Calculations on RbUOS2 [P2_1/m] with r2SCAN+rVV10 yield a V_zz at the Rb nucleus of 2.88 ×10²¹ V/m², a Rb quadrupolar asymmetry parameter η_Q of 0.63, a magnitude of the Rb quadrupole coupling constant of 9.30 MHz, a highest-frequency Rb NQR line of 4.95 MHz, a V_zz at the O nucleus of -0.92 ×10²¹ V/m² and an O quadrupolar asymmetry parameter η_Q of 0.32. Calculations on KAgIrF6 [P312] with DFT-r2SCAN yield a mean atomic volume of 17.6 Å^3/atom. With r2SCAN+rVV10, we obtain for RbCrP2SeS6 [C2] a mean Rb Bader volume of 28.2 Å³, a mean Cr Bader volume of 9.9 Å³, a mean P Bader volume of 11.0 Å³, a mean Se Bader volume of 28.9 Å³ and a mean S Bader volume of 29.5 Å³. With DFT-r2SCAN, we obtain for CaIn15Sn4 [P4/mmm] a shear modulus G of 3.8 GPa, a Young's modulus E of 10.9 GPa, a Poisson ratio (ν) of 0.45, a ρ_calc of 6.98 g/cm^3, a bulk modulus of elasticity of 40.3 GPa and a universal elastic anisotropy (A_U) of 3.9. Calculations on Ni3Bi2Se2 [R-3m] with DFT-r2SCAN yield an average interband contribution to Im(ε) in the 800–2500 nm range of 25. Calculations on NaPbCu2Cl6 [P1] with DFT-r2SCAN yield a Curie temperature of 147 K, a mean-field transition temperature T_MF of 250 K, a paramagnetic Curie temperature θ_p of 250 K and a magnon band width of 549 meV. Calculations on RbGeVSe3 [P2_1/m] with r2SCAN+rVV10 yield a mean atomic volume of 26.1 Å^3/atom. With DFT-HSE06, we obtain for LiCaCoF6 [C2/c] a calculated band-gap energy of 4.09 eV. With DFT-r2SCAN, we obtain for Mg3Ni2Rh [P-3m1] an imaginary dielectric function ε_2 (interband only) at 0.5 eV of 48, an imaginary dielectric function ε_2 (interband only) at 0.75 eV of 53, an imaginary dielectric function ε_2 (interband only) at 1 eV of 41, an imaginary dielectric function ε_2 (interband only) at 1.25 eV of 31, an imaginary dielectric function ε_2 (interband only) at 1.5 eV of 24 and an imaginary dielectric function ε_2 (interband only) at 2 eV of 12. Calculations on MnOF [P4_12_12] with r2SCAN+U shifted to the HSE06 gap yield a calculated E_onset − E_g of 0.21 eV, an energy at which direct absorption first reaches 10 per micrometre of 2.59 eV, an optical absorption coefficient for vertical transitions at a wavelength of 589 nm of 0.00 per μm and an ideal solar cell efficiency η (thickness L = 0.5 μm, direct absorption) of 14.2 %. Calculations on Cs3Nb2AsSe11 [Cc] with r2SCAN+rVV10 yield a Se 4p orbital occupancy per atom of 4.4 and an occupied Se 4p band centre relative to the VBM of -2.32 eV. Calculations on NaLi2InCl6 [R3] with DFT-r2SCAN yield an average net Bader charge per Na atom of 0.89 e, an average net Bader charge per Li atom of 0.92 e, an average net Bader charge per In atom of 1.76 e and an average net Bader charge per Cl atom of -0.75 e. With DFT-r2SCAN, we obtain for CaPu2B10O19 [C2] a magnetic moment of 0.31 μB/atom. With DFT-r2SCAN, we obtain for Na4Mn3PaSe8 [R-3m] a centroid of the occupied Se 4p PDOS (E_F = 0) of -2.58 eV. With DFT-r2SCAN, we obtain for ZrSn3 [Cmcm] a mean atomic volume of 24.3 Å^3/atom. With r2SCAN shifted to the HSE06 gap, we obtain for CaAgP [Pnma] an index of refraction for a-polarized light (589 nm) of 4.03, a real part of the refractive index for E ∥ b at 589 nm of 3.79 and a refractive index along the c axis at 589 nm of 4.65. With DFT-r2SCAN, we obtain for Zr4Bi3 [I-43d] an E_form of -0.42 eV per atom. With DFT-r2SCAN, we obtain for Rh2FeIn [P4/mmm] a mean atomic volume of 14.9 Å^3/atom. Calculations on GdS2Br2 [P-1] with r2SCAN+rVV10 shifted to the HSE06 gap yield a calculated E_onset − E_g of 0.05 eV, an energy at which direct absorption first reaches 10 per micrometre of 3.23 eV, an optical absorption coefficient for vertical transitions at a wavelength of 589 nm of 0.00 per μm and an ideal solar cell efficiency η (thickness L = 0.5 μm, direct absorption) of 8.2 %. With DFT-r2SCAN, we obtain for FePt12Ga3 [P4/mmm] a V_zz at the Fe nucleus of -0.78 ×10²¹ V/m² and a Fe quadrupolar asymmetry parameter η_Q of 0.13. With DFT-r2SCAN, we obtain for C40 TaSi2 [P6222] an average net Bader charge per Ta atom of 0.95 e and an average net Bader charge per Si atom of -0.48 e. With r2SCAN+rVV10, we obtain for ZrSe2S [P21/m] an E_form of -1.29 eV per atom. Calculations on TiNbSe4 [P2/m] with r2SCAN+rVV10 yield an average interband contribution to Im(ε) in the 800–2500 nm range of 14. Calculations on Ti11Co4Al9 [Cmmm] with DFT-r2SCAN yield an average net Bader charge per Ti atom of 1.05 e, an average net Bader charge per Co atom of -2.10 e and an average net Bader charge per Al atom of -0.35 e.